Computed values

Task: estimate the r²SCAN+rVV10 shifted to the HSE06 gap result for LiAgUTe₃ (Cmcm).
Answer: refractive index along the a axis at 589 nm 3.80, refractive index nb at 589 nm 3.36 and refractive index nc at 589 nm 3.20

Q: What does r²SCAN+rVV10 shifted to the HSE06 gap give for Cs₅PaS₅ (C2)?
A: The refractive index nb at 589 nm is 2.01, the principal refractive index at 589 nm (33° from a) is 2.08 and the principal refractive index at 589 nm (axis inclined 53° to c) is 2.10.